[HSE06 hybrid DFT] ordered LaP0.25As0.25Sb0.5 (P2/m, No. 10), +0.5% uniaxial strain along [001]: density of states N(E) averaged over approximately EF ± 0.2 eV = 0.058 states/eV per atom, E_strained − E_unstrained = 0.194 meV per atom, axial stress under uniaxial loading (tensile positive) = 0.416 GPa
[MS-PBEl] ordered Ta0.5Nb2.5Fe (I4/mmm, No. 139): density of states N(E) averaged over approximately EF ± 0.2 eV = 0.842 states/eV per atom, degree of spin polarisation around EF = 19.27 %, largest local magnetic moment (spin contribution) = 1.561 μ_B
[DFT (PBEsol)] ZrPtGe (P-62m, No. 189): density of states N(E) averaged over approximately EF ± 0.2 eV = 0.412 states/eV per atom, Voigt–Reuss–Hill shear modulus = 55.02 GPa, VRH Young's modulus = 150.1 GPa, c11 = 234.1 GPa, c12 = 174.8 GPa, c13 = 144.7 GPa
[DFT-LDA] half-Heusler MnCoTe, +1.5% uniaxial strain along [111]: density of states N(E) averaged over approximately EF ± 0.2 eV = 0.473 states/eV per atom, average Fermi velocity = 4.051 10⁵ m/s, degree of spin polarisation around EF = 99.98 %, largest local magnetic moment (spin contribution) = 3.345 μ_B
[r2SCAN+SOC] Y2ZrIr3 (P-3m1, No. 164): density of states N(E) averaged over approximately EF ± 0.2 eV = 0.619 states/eV per atom
[r2SCAN+SOC] CaAgIn (I4/mmm, No. 139), on the lattice of CaMgIn: density of states N(E) averaged over approximately EF ± 0.2 eV = 0.558 states/eV per atom
[SG4] ordered Hf0.5Zr0.5Ni2Al (P-6m2, No. 187): density of states N(E) averaged over approximately EF ± 0.2 eV = 0.669 states/eV per atom
[HSE06 hybrid DFT] NbGa (Cmcm, No. 63): density of states N(E) averaged over approximately EF ± 0.2 eV = 0.193 states/eV per atom, average Fermi velocity = 4.916 10⁵ m/s
[r2SCAN meta-GGA] Y3Au2Ga (P4/mmm, No. 123), +0.75% uniaxial strain along [100]: density of states N(E) averaged over approximately EF ± 0.2 eV = 0.523 states/eV per atom, E_strained − E_unstrained = 0.427 meV per atom, axial stress under uniaxial loading (tensile positive) = 0.546 GPa
[r2SCAN-L] BaNiAs (P-6m2, No. 187): density of states N(E) averaged over approximately EF ± 0.2 eV = 0.995 states/eV per atom, average Fermi velocity = 2.796 10⁵ m/s
[r2SCAN meta-GGA] TiNbCoSi2 (I-4m2, No. 119), at 5 GPa: density of states N(E) averaged over approximately EF ± 0.2 eV = 0.633 states/eV per atom, degree of spin polarisation around EF = 22.25 %, largest local magnetic moment (spin contribution) = 1.495 μ_B
[DFT-LDA] CoPt2Al4 (R-3m, No. 166), +2.4% biaxial strain in the (0001) plane, other dimensions held: density of states N(E) averaged over approximately EF ± 0.2 eV = 0.213 states/eV per atom